First-principles data

HSE06 gives a (110) film of Ru2AuAl3 (about 11 Å thick (on the ordered crystal's own axes)) a calculated band gap of 0.00 eV.
HSEsol gives InSbS (space group C2/m) a calculated band gap of 1.28 eV.
HSE06 predicts that Zn$_2$Rh$_2$Y (space group P4/mbm) has a calculated band gap of 0.00 eV.
HSE06 predicts that the (11-20) surface of Cs5AuAs2 (space group R-3m) (12.3 Å film) has a calculated band gap of 0.58 eV.
HSE06 gives AlNaI$_4$(100) surface (space group I$\bar{4}$) (7.1 Å film) a calculated band gap of 5.09 eV.
HSE06+D3(BJ) gives an atomically thin sheet of ordered Hf$_{0.5}$Ti$_{0.5}$SeTe (space group Cm) (1 layer) a calculated band gap of 0.00 eV.
HSE06+D3 predicts that an atomically thin sheet of In$_2$Po$_5$ (space group C2/m) (2 layers) has a calculated band gap of 1.14 eV.
HSE06 gives ordered Ga$_{0.2}$Al$_{0.8}$P$_{0.4}$Sb$_{0.6}$(010) surface (space group Cm) (4.2 Å film) a calculated band gap of 2.23 eV.
HSE06 gives Mn$_4$GeS$_8$ (space group F$\bar{4}$3m) a calculated band gap of 0.00 eV.
HSE06 gives Ag2Al (space group Fmmm) a calculated band gap of 0.00 eV.
HSE06 predicts that the (100) surface of Pd2Al (space group Pnma) (8.1 Å film) has a calculated band gap of 0.00 eV.
In the lab, Ta3Au (Pm-3n) shows a band gap of 0 eV (A15, a metal, no gap). PBEsol predicts that A15 Ta3Au (space group Pm-3n) has a calculated band gap of 0.00 eV.
WC predicts that AlGa$_2$AsSe$_3$(010) surface (space group Cm) (3.9 Å film) has a calculated band gap of 2.55 eV.
HSE06 predicts that MnSrF$_6$(11$\bar{2}$0) surface (space group R$\bar{3}$m) (3.6 Å film) has a calculated band gap of 5.44 eV.
HSE06 predicts that CuNiZr$_2$(010) surface (space group P2$_1$/m) (6.2 Å film) has a calculated band gap of 0.00 eV.
HSE06 predicts that SnZn$_2$Se$_3$S (space group Cm) has a calculated band gap of 1.61 eV.
r2SCAN predicts that Ga$_4$CoRh$_3$ (space group P4/mmm) has a calculated band gap of 0.00 eV.
DD-RSH-CAM predicts that Al$_4$In$_3$P$_2$As$_5$ (space group Cm) has a calculated band gap of 1.97 eV.
PBEsol predicts that Al$_6$Au$_2$Pd(001) surface (space group Immm) (12.6 Å film) has a calculated band gap of 0.00 eV.
r2SCAN predicts that FeCs$_2$F$_6$(11$\bar{2}$0) surface (space group P$\bar{3}$m1) (9.1 Å film) has a calculated band gap of 0.29 eV.
HSE06 gives Sc$_5$YS$_6$(010) surface (space group C2/m) (5.5 Å film) a calculated band gap of 0.00 eV.
HSE06+D3(BJ) gives an atomically thin sheet of At$_2$Br (space group C2) (2 layers) a calculated band gap of 1.66 eV.
N12 gives FeSrN$_2$ (space group P2$_1$/c) a calculated band gap of 0.00 eV.
r2SCAN gives Zn$_4$AgAuCu (space group P2/m) a calculated band gap of 0.00 eV.
vdW-DF3-opt2 gives Al$_3$In$_2$PdY$_3$(10$\bar{1}$0) surface (space group P$\bar{6}$2m) (18.5 Å film) a calculated band gap of 0.00 eV.
HSE06 predicts that Ni$_2$W (space group Immm) has a calculated band gap of 0.00 eV.
vdW-DF gives InCo$_2$Nb$_2$(100) surface (space group P4/mbm) (3.5 Å film) a calculated band gap of 0.00 eV.
r2SCAN+D3(BJ) gives Ti$_3$Ca$_2$O$_8$ (space group C2/m) a calculated band gap of 3.25 eV.
HSE06 predicts that GeSi$_6$C(11$\bar{2}$0) surface (space group R3m) (7.4 Å film) (remark: doubtful) has a calculated band gap of 0.22 eV.
r2SCAN gives the (100) surface of AgCuNiSn (space group Ama2) (8.7 Å film) a calculated band gap of 0.00 eV.
PBEsol predicts that the (010) surface of FrHPo (space group Amm2) (12.5 Å film) has a calculated band gap of 0.00 eV.
PBEsol predicts that Ca2RuCuO6 (space group R3) has a calculated band gap of 0.00 eV.